Calculations on LaAu3Cu2 (space group P6/mmm) with PBEsol yield a basal-plane ρλ of 15.88 10⁻¹⁶ Ω m², a c-axis resistivity scaling figure of merit (ρ0λ) of 7.004 10⁻¹⁶ Ω m², a Hill-averaged Poisson ratio of 0.368, an isotropic aggregate VP of 3.703 km s⁻¹, a transverse sound velocity vt of the polycrystalline aggregate of 1.694 km s⁻¹ and a θD from elastic constants of 215.7 K.